{"compound": "rhombohedral Li4In2PbSn", "space_group": "R-3m", "method": "PBEsol", "density of states within about 0.2 eV of the Fermi level [states/eV per atom]": 0.342}